Formula & System & Theory & Remark & Result \\
\hline
lithium–copper neutral-atom pair in isolation & Cu → Li (at rest), vs. E$_{lab}$, classical scattering on the repulsive part of V(r), lowest state found & scalar-relativistic r²SCAN & not checked against measurements & nuclear stopping cross section (at 1016 eV) 267 eV Å²; nuclear stopping cross section (at 3047 eV) 408 eV Å²; nuclear stopping cross section (at 10156 eV) 553 eV Å²; nuclear stopping cross section (at 30469 eV) 643 eV Å² \\
hydrogen–boron neutral-atom pair in isolation & B → H (at rest), vs. E$_{lab}$, classical scattering on the repulsive part of V(r), lowest state found & scalar-relativistic r²SCAN & not checked against measurements & nuclear stopping cross section (at 1172 eV) 64.4 eV Å²; nuclear stopping cross section (at 3517 eV) 59.4 eV Å²; nuclear stopping cross section (at 11724 eV) 40.7 eV Å² \\
oxygen–palladium neutral-atom pair in isolation & Pd → O (at rest), vs. E$_{lab}$, classical scattering on the repulsive part of V(r), lowest state found & scalar-relativistic r²SCAN & not checked against measurements & nuclear stopping cross section (at 765 eV) 455 eV Å²; nuclear stopping cross section (at 2295 eV) 830 eV Å²; nuclear stopping cross section (at 7652 eV) 1440 eV Å²; nuclear stopping cross section (at 22955 eV) 1970 eV Å² \\
ruthenium–platinum neutral-atom pair in isolation & Ru → Pt (at rest), vs. E$_{lab}$, classical scattering on the repulsive part of V(r), lowest state found & scalar-relativistic r²SCAN & not checked against measurements & nuclear stopping cross section (at 152 eV) 339 eV Å²; nuclear stopping cross section (at 455 eV) 689 eV Å²; nuclear stopping cross section (at 1518 eV) 1380 eV Å²; nuclear stopping cross section (at 4554 eV) 2340 eV Å² \\
selenium–hafnium neutral-atom pair in isolation & Hf → Se (at rest), vs. E$_{lab}$, classical scattering on the repulsive part of V(r), lowest state found & scalar-relativistic r²SCAN & not checked against measurements & nuclear stopping cross section (at 326 eV) 661 eV Å²; nuclear stopping cross section (at 978 eV) 1260 eV Å²; nuclear stopping cross section (at 3260 eV) 2360 eV Å²; nuclear stopping cross section (at 9781 eV) 3970 eV Å² \\
beryllium–manganese neutral-atom pair in isolation & Be → Mn (at rest), vs. E$_{lab}$, classical scattering on the repulsive part of V(r), lowest state found & scalar-relativistic r²SCAN & not checked against measurements & nuclear stopping cross section (at 116 eV) 47.0 eV Å²; nuclear stopping cross section (at 349 eV) 75.1 eV Å²; nuclear stopping cross section (at 1164 eV) 103 eV Å²; nuclear stopping cross section (at 3492 eV) 121 eV Å² \\
copper–lanthanum neutral-atom pair in isolation & La → Cu (at rest), vs. E$_{lab}$, classical scattering on the repulsive part of V(r), lowest state found & scalar-relativistic r²SCAN & not checked against measurements & nuclear stopping cross section (at 319 eV) 583 eV Å²; nuclear stopping cross section (at 956 eV) 1130 eV Å²; nuclear stopping cross section (at 3186 eV) 2170 eV Å²; nuclear stopping cross section (at 9558 eV) 3480 eV Å² \\
aluminum–tantalum neutral-atom pair in isolation & Al → Ta (at rest), vs. E$_{lab}$, classical scattering on the repulsive part of V(r), lowest state found & scalar-relativistic r²SCAN & not checked against measurements & nuclear stopping cross section (at 115 eV) 101 eV Å²; nuclear stopping cross section (at 345 eV) 182 eV Å²; nuclear stopping cross section (at 1149 eV) 309 eV Å²; nuclear stopping cross section (at 3447 eV) 469 eV Å² \\
manganese–indium neutral-atom pair in isolation & In → Mn (at rest), vs. E$_{lab}$, classical scattering on the repulsive part of V(r), lowest state found & scalar-relativistic r²SCAN & not checked against measurements & nuclear stopping cross section (at 309 eV) 603 eV Å²; nuclear stopping cross section (at 927 eV) 1090 eV Å²; nuclear stopping cross section (at 3090 eV) 1930 eV Å²; nuclear stopping cross section (at 9270 eV) 3090 eV Å² \\
neon–mercury neutral-atom pair in isolation & Ne → Hg (at rest), vs. E$_{lab}$, classical scattering on the repulsive part of V(r), lowest state found & scalar-relativistic r²SCAN & not checked against measurements & nuclear stopping cross section (at 110 eV) 68.0 eV Å²; nuclear stopping cross section (at 330 eV) 121 eV Å²; nuclear stopping cross section (at 1101 eV) 207 eV Å²; nuclear stopping cross section (at 3302 eV) 306 eV Å² \\
an isolated pair of neutral Li and Lu atoms & lowest electronic state found, classical scattering by the repulsive part of the potential, Lu striking Li at rest, by laboratory energy & scalar-relativistic r²SCAN & not checked against measurements & nuclear stopping cross section (at 2621 eV) 409 eV Å²; nuclear stopping cross section (at 7863 eV) 642 eV Å²; nuclear stopping cross section (at 26211 eV) 965 eV Å²; nuclear stopping cross section (at 78634 eV) 1230 eV Å² \\
hydrogen–helium neutral-atom pair in isolation & He → H (at rest), vs. E$_{lab}$, classical scattering on the repulsive part of V(r), lowest state found & scalar-relativistic r²SCAN & not checked against measurements & nuclear stopping cross section (at 497 eV) 19.1 eV Å²; nuclear stopping cross section (at 1491 eV) 15.8 eV Å² \\
boron–tellurium neutral-atom pair in isolation & B → Te (at rest), vs. E$_{lab}$, classical scattering on the repulsive part of V(r), lowest state found & scalar-relativistic r²SCAN & not checked against measurements & nuclear stopping cross section (at 108 eV) 43.7 eV Å²; nuclear stopping cross section (at 325 eV) 72.1 eV Å²; nuclear stopping cross section (at 1085 eV) 111 eV Å²; nuclear stopping cross section (at 3254 eV) 140 eV Å² \\
scandium–selenium neutral-atom pair in isolation & Se → Sc (at rest), vs. E$_{lab}$, classical scattering on the repulsive part of V(r), lowest state found & scalar-relativistic r²SCAN & not checked against measurements & nuclear stopping cross section (at 276 eV) 504 eV Å²; nuclear stopping cross section (at 827 eV) 906 eV Å²; nuclear stopping cross section (at 2757 eV) 1480 eV Å²; nuclear stopping cross section (at 8270 eV) 2210 eV Å² \\
silver–lanthanum neutral-atom pair in isolation & La → Ag (at rest), vs. E$_{lab}$, classical scattering on the repulsive part of V(r), lowest state found & scalar-relativistic r²SCAN & not checked against measurements & nuclear stopping cross section (at 229 eV) 593 eV Å²; nuclear stopping cross section (at 686 eV) 1180 eV Å²; nuclear stopping cross section (at 2288 eV) 2290 eV Å²; nuclear stopping cross section (at 6863 eV) 3720 eV Å² \\
an isolated pair of neutral Ge and Ta atoms & lowest electronic state found, classical scattering by the repulsive part of the potential, Ge striking Ta at rest, by laboratory energy & scalar-relativistic r²SCAN & not checked against measurements & nuclear stopping cross section (at 140 eV) 260 eV Å²; nuclear stopping cross section (at 420 eV) 502 eV Å²; nuclear stopping cross section (at 1401 eV) 949 eV Å²; nuclear stopping cross section (at 4204 eV) 1600 eV Å² \\
nickel–niobium neutral-atom pair in isolation & Ni → Nb (at rest), vs. E$_{lab}$, classical scattering on the repulsive part of V(r), lowest state found & scalar-relativistic r²SCAN & not checked against measurements & nuclear stopping cross section (at 163 eV) 284 eV Å²; nuclear stopping cross section (at 490 eV) 550 eV Å²; nuclear stopping cross section (at 1632 eV) 1060 eV Å²; nuclear stopping cross section (at 4895 eV) 1690 eV Å² \\
an isolated pair of neutral Rh and Pt atoms & lowest electronic state found, classical scattering by the repulsive part of the potential, Pt striking Rh at rest, by laboratory energy & scalar-relativistic r²SCAN & not checked against measurements & nuclear stopping cross section (at 290 eV) 663 eV Å²; nuclear stopping cross section (at 869 eV) 1330 eV Å²; nuclear stopping cross section (at 2896 eV) 2660 eV Å²; nuclear stopping cross section (at 8687 eV) 4530 eV Å² \\
cadmium–antimony neutral-atom pair in isolation & Sb → Cd (at rest), vs. E$_{lab}$, classical scattering on the repulsive part of V(r), lowest state found & scalar-relativistic r²SCAN & not checked against measurements & nuclear stopping cross section (at 208 eV) 566 eV Å²; nuclear stopping cross section (at 625 eV) 1120 eV Å²; nuclear stopping cross section (at 2083 eV) 2100 eV Å²; nuclear stopping cross section (at 6249 eV) 3420 eV Å² \\
sodium–arsenic neutral-atom pair in isolation & As → Na (at rest), vs. E$_{lab}$, classical scattering on the repulsive part of V(r), lowest state found & scalar-relativistic r²SCAN & not checked against measurements & nuclear stopping cross section (at 426 eV) 444 eV Å²; nuclear stopping cross section (at 1278 eV) 790 eV Å²; nuclear stopping cross section (at 4259 eV) 1280 eV Å²; nuclear stopping cross section (at 12777 eV) 1750 eV Å² \\
gallium–rhodium neutral-atom pair in isolation & Rh → Ga (at rest), vs. E$_{lab}$, classical scattering on the repulsive part of V(r), lowest state found & scalar-relativistic r²SCAN & not checked against measurements & nuclear stopping cross section (at 248 eV) 506 eV Å²; nuclear stopping cross section (at 743 eV) 966 eV Å²; nuclear stopping cross section (at 2476 eV) 1750 eV Å²; nuclear stopping cross section (at 7428 eV) 2850 eV Å² \\
iron–molybdenum neutral-atom pair in isolation & Fe → Mo (at rest), vs. E$_{lab}$, classical scattering on the repulsive part of V(r), lowest state found & scalar-relativistic r²SCAN & not checked against measurements & nuclear stopping cross section (at 158 eV) 260 eV Å²; nuclear stopping cross section (at 475 eV) 512 eV Å²; nuclear stopping cross section (at 1582 eV) 994 eV Å²; nuclear stopping cross section (at 4746 eV) 1580 eV Å² \\
oxygen–antimony neutral-atom pair in isolation & Sb → O (at rest), vs. E$_{lab}$, classical scattering on the repulsive part of V(r), lowest state found & scalar-relativistic r²SCAN & not checked against measurements & nuclear stopping cross section (at 861 eV) 554 eV Å²; nuclear stopping cross section (at 2583 eV) 977 eV Å²; nuclear stopping cross section (at 8610 eV) 1600 eV Å²; nuclear stopping cross section (at 25831 eV) 2180 eV Å² \\
nitrogen–molybdenum neutral-atom pair in isolation & N → Mo (at rest), vs. E$_{lab}$, classical scattering on the repulsive part of V(r), lowest state found & scalar-relativistic r²SCAN & not checked against measurements & nuclear stopping cross section (at 115 eV) 62.1 eV Å²; nuclear stopping cross section (at 344 eV) 116 eV Å²; nuclear stopping cross section (at 1146 eV) 189 eV Å²; nuclear stopping cross section (at 3438 eV) 251 eV Å² \\
ruthenium–antimony neutral-atom pair in isolation & Ru → Sb (at rest), vs. E$_{lab}$, classical scattering on the repulsive part of V(r), lowest state found & scalar-relativistic r²SCAN & not checked against measurements & nuclear stopping cross section (at 183 eV) 485 eV Å²; nuclear stopping cross section (at 549 eV) 938 eV Å²; nuclear stopping cross section (at 1830 eV) 1740 eV Å²; nuclear stopping cross section (at 5490 eV) 2860 eV Å² \\
germanium–mercury neutral-atom pair in isolation & Hg → Ge (at rest), vs. E$_{lab}$, classical scattering on the repulsive part of V(r), lowest state found & scalar-relativistic r²SCAN & not checked against measurements & nuclear stopping cross section (at 376 eV) 710 eV Å²; nuclear stopping cross section (at 1129 eV) 1390 eV Å²; nuclear stopping cross section (at 3762 eV) 2620 eV Å²; nuclear stopping cross section (at 11286 eV) 4350 eV Å² \\
cesium–iridium neutral-atom pair in isolation & Ir → Cs (at rest), vs. E$_{lab}$, classical scattering on the repulsive part of V(r), lowest state found & scalar-relativistic r²SCAN & not checked against measurements & nuclear stopping cross section (at 245 eV) 668 eV Å²; nuclear stopping cross section (at 734 eV) 1350 eV Å²; nuclear stopping cross section (at 2446 eV) 2650 eV Å²; nuclear stopping cross section (at 7339 eV) 4480 eV Å² \\
aluminum–iridium neutral-atom pair in isolation & Al → Ir (at rest), vs. E$_{lab}$, classical scattering on the repulsive part of V(r), lowest state found & scalar-relativistic r²SCAN & not checked against measurements & nuclear stopping cross section (at 114 eV) 94.2 eV Å²; nuclear stopping cross section (at 342 eV) 176 eV Å²; nuclear stopping cross section (at 1140 eV) 306 eV Å²; nuclear stopping cross section (at 3421 eV) 465 eV Å² \\
potassium–yttrium neutral-atom pair in isolation & K → Y (at rest), vs. E$_{lab}$, classical scattering on the repulsive part of V(r), lowest state found & scalar-relativistic r²SCAN & not checked against measurements & nuclear stopping cross section (at 144 eV) 269 eV Å²; nuclear stopping cross section (at 432 eV) 468 eV Å²; nuclear stopping cross section (at 1440 eV) 766 eV Å²; nuclear stopping cross section (at 4319 eV) 1100 eV Å² \\
strontium–tellurium neutral-atom pair in isolation & Te → Sr (at rest), vs. E$_{lab}$, classical scattering on the repulsive part of V(r), lowest state found & scalar-relativistic r²SCAN & not checked against measurements & nuclear stopping cross section (at 246 eV) 678 eV Å²; nuclear stopping cross section (at 737 eV) 1230 eV Å²; nuclear stopping cross section (at 2456 eV) 2220 eV Å²; nuclear stopping cross section (at 7369 eV) 3520 eV Å² \\
an isolated pair of neutral Ga and Sr atoms & lowest electronic state found, classical scattering by the repulsive part of the potential, Ga striking Sr at rest, by laboratory energy & scalar-relativistic r²SCAN & not checked against measurements & nuclear stopping cross section (at 180 eV) 381 eV Å²; nuclear stopping cross section (at 539 eV) 685 eV Å²; nuclear stopping cross section (at 1796 eV) 1250 eV Å²; nuclear stopping cross section (at 5387 eV) 1980 eV Å² \\
phosphorus–niobium neutral-atom pair in isolation & Nb → P (at rest), vs. E$_{lab}$, classical scattering on the repulsive part of V(r), lowest state found & scalar-relativistic r²SCAN & not checked against measurements & nuclear stopping cross section (at 400 eV) 576 eV Å²; nuclear stopping cross section (at 1200 eV) 1050 eV Å²; nuclear stopping cross section (at 4000 eV) 1690 eV Å²; nuclear stopping cross section (at 11999 eV) 2440 eV Å² \\